Calculated properties

With ωB97M-V//r2SCAN+rVV10, we obtain for the ligand transfer F* + Sn(acac)2 → acac* + SnF(acac), which hands acac to a top Sr atom (originally bonded to 7 F) on SrF₂(111) surface (1.29 nm² cell) (remark: not checked against measurements) an adsorption energy before reaction (negative if bound) of -1.21 eV and a reaction energy (from the separated reactants to the separated products) of 0.18 eV.
With harmonic transition-state theory on rev-vdW-DF2, we obtain for the reaction SiH3CH3* → SiH2CH3* + H* on Si-terminated C54-TiSi2(111) precovered with 15.4 F per nm² (1.36 nm² cell) (remark: this method missed its lab check on clean surfaces' barriers; the layer has a lower arrangement that the search missed; the surface itself rearranges; counts from the reactant's rearranged layer; the top may be too high, as its layer is in a higher form than the reactant's; may include a further rebuilding of the surface) a log10 of the reaction probability per collision from the gas (300 °C, if the layer doesn't block it) of -19.8.
With r2SCAN molecular dynamics, we obtain for the recoil ejection of Se from the surface of WSe₂ (monolayer) (kick 50° from the outward normal at a random open azimuth to the Se atom, which has 3 Se-W bonds to the surface and is outermost, 1.51 nm² cell at 0 K, one trajectory after a recoil of 7.022 eV) a greatest force pulling the Se back of 2.75 eV/Å, a rise of the Se at the greatest force of 0.48 Å, an angle of its flight from the normal (as the Se comes clear) of 27 degrees, a kinetic energy of its lateral motion (as the Se comes clear) of 0.08 eV, a kinetic energy of the slab (as the Se comes clear) of 0.83 eV and a largest displacement in the slab (as the Se comes clear) of 0.31 Å.
Calculations on Ba on Hf's site next to interstitial H in monoclinic HfO2 (P21/c) (net spin 0 μB at charge +1 and 1 μB at charge 0) with HISS (remark: one charge is never the lowest (negative U)) yield a mass-weighted displacement ΔQ between the charge states (+1/0) of 4.67 amu^½ Å and a largest displacement of an atom between the charge states (+1/0) of 0.45 Å.
Calculations on an O atom (bonded to 1 In and 2 Ga at 1.83 to 2.16 Å) in amorphous In-Ga mixed oxide with a molar In-to-Ga ratio of 1:2 (defect-free, quenched sample 7) with LAK on r2SCAN geometries (remark: such values missed their lab check; a learned potential made the glass) yield a quadrupole coupling C_Q of ¹⁷O of 3.88 MHz.
With r2SCAN with semicore states, we obtain for an O atom (bonded to 2 In, 1 Ga and 1 Zn at 1.99 to 2.50 Å) in amorphous oxide with a metal composition of In:Ga:Zn = 3:1:1 (defect-free, quenched sample 6) (remark: such values missed their lab check; a learned potential made the glass) a quadrupole coupling C_Q of ¹⁷O of -2.20 MHz.
Calculations on the H interstitial at SiO₂/polar GaN interfaces (1.5 Å into the amorphous SiO2 from interface 1, the Ga face, (0001), of GaN against SiO2, bonded to 1 O at charge +1, bonded to 1 Ga at charge -1, Fermi level at the VBM of GaN, against H2 molecules) with HISS (remark: one site in one model; the H stays a proton, with its electrons on the stack's own atoms; not checked against measurements) yield a formation energy (charge 0) of 0.29 eV.
Calculations on Rh on Pb's site in galena (PbS) (Fm-3m) with r2SCAN+rVV10 with HSE06 band edges (remark: this method missed its lab check on levels) yield a zero phonon line (hole capture at charge -2) of 0.58 eV, a relaxation energy (hole capture at charge -2) of 0.41 eV, a mean phonon energy (hole capture at charge -2) of 17 meV, a lower bound on the Huang Rhys factor (hole capture at charge -2) of 24.4 and a classical barrier to nonradiative capture (hole capture at charge -2) of 0.02 eV.
Calculations on the ALD surface step Si₂H₆* + F* → SiH₃SiH₂* + HF* on Mo(321) with 10.8 nm⁻² of preadsorbed F (1.11 nm² cell) with rev-vdW-DF2 (remark: the barrier may be far too high, as the path may not begin at the reactant's lowest pose) yield a Si-H distance in the transition state (breaking bond) of 1.90 Å, a H-F distance in the transition state (forming bond) of 1.15 Å, a magnitude of the transition state's imaginary frequency (rigid slab) of 724 cm-1, a net Bader charge on the adsorbate in the transition state of -0.34 e and a zero-point correction to the forward barrier of -0.10 eV.
Calculations on the reaction SiH2I2* → SiH2I* + I* on Ni-terminated δ-Ni2Si(100) (axes b < a < c) precovered with 2.9 CH2CHCH2 per nm² (1.05 nm² cell) with harmonic transition-state theory on rev-vdW-DF2 (remark: this method missed its lab check on clean surfaces' barriers; the barrier may be too high, as the path starts above the reactants' lowest state; the saddle has no imaginary mode on a rigid slab; the layer rearranges into a higher form than its reference, and a lower one may exist; the barrier may be too low, as DFT didn't follow the whole path) yield a log10 of the reaction probability per collision from the gas (300 °C, if the layer doesn't block it) of -1.0.
Calculations on wurtzite AlN alloyed with Mg and Hf at 8.33% and 8.33% of the cation sites, respectively ((0001) film at +1% biaxial strain, one quasi-random Al40Mg4Hf4N48 cell, uniform polarization reversal through the layered hexagonal structure) with r2SCAN+rVV10 (remark: this method missed its lab check; real films switch at far lower fields) yield an intrinsic coercive field from the path's steepest slope (forward) of 25.3 MV/cm and an intrinsic coercive field from the path's steepest slope (backward) of 24.7 MV/cm.
Calculations on Si–N bond cleavage by aqueous OH⁻ in the silicon nitride cluster model Si(OH)₃-NHSi(NH₂)₃ (3 further explicit waters, etchant at 1 mol/L, associative path) with ωB97M-V/SMD//B3LYP-D4 (remark: this method missed its lab check; ωB97M-V's Si-N barriers are far below those from measured etch rates) yield a gas-phase electronic part of the Gibbs energy barrier at 25 °C of -103.0 kJ/mol, a continuum solvation part of the Gibbs energy barrier at 25 °C of 79.5 kJ/mol, a zero-point part of the Gibbs energy barrier at 25 °C of 15.4 kJ/mol, a thermal enthalpy part of the Gibbs energy barrier at 25 °C of -7.1 kJ/mol and an entropic (-TΔS) part of the Gibbs energy barrier at 25 °C of 70.2 kJ/mol.
With r2SCAN, we obtain for interstitial O in amorphous In-Ga-Zn oxide (In:Ga:Zn = 1:4:1) (charge -2, as an oxide ion, with O bonded to Ga at 1.91 Å, Ga at 1.92 Å, Zn at 2.04 Å, Ga at 2.08 Å) (remark: a learned potential made the glass) a highest harmonic wavenumber of the defect's atoms, with the host held of 641 cm-1 and a Bader charge of that O of -1.35 e.
With r2SCAN on HSE06 geometries, we obtain for a ruthenium-on-titanium substitution (RuTi) in rutile (TiO₂) (charge +2, spin 1, about C2 symmetry, nucleus: O with 1 Ru at 1.80 Å and 2 Ti at 2.13 Å, 1.8 Å from the atom with the most spin) (remark: in a test radical the isotropic part was over 25% off the all-electron value) an isotropic ¹⁷O hyperfine coupling a of -6.79 MHz and an axial ¹⁷O hyperfine coupling b (A∥ = a + 2b) of -10.2 MHz.
With LAK on r2SCAN geometries, we obtain for an O atom (neighbours In at 1.99 Å (which has 4 O), In at 2.15 Å (5 O), In at 2.21 Å (5 O); 1.94 Å from the defect) at an O vacancy (charge +2; the missing O was bonded to 3 In; nearest metals In at 1.9 Å, In at 2.0 Å, In at 2.2 Å, In at 3.7 Å and In at 3.9 Å) in amorphous In-Zn oxide (In:Zn = 5:1) (remark: such values missed their lab check; a learned potential made the glass) a quadrupole coupling C_Q of ¹⁷O of 6.12 MHz and a field-gradient asymmetry η of 0.17.
Calculations on GaAs (F-43m) with Hg on 3.12% of the Ga sites (6.9×10²⁰ cm⁻³) (periodic array of neutral dopants, at the undoped r2SCAN lattice, no spin-orbit coupling) with r2SCAN (remark: the same calculation in HSE06 missed its lab check) yield a calculated change in the band gap on doping (between the host-like band edges) of -0.106 eV.